{"compound": "SrGa2Al", "space_group": "Pnma, No. 62", "system": "(010) surface, 10.4 Å thick film", "method": "r²SCAN", "remark": "doubtful", "density of states within about 0.2 eV of the Fermi energy [states/eV per atom]": 0.394}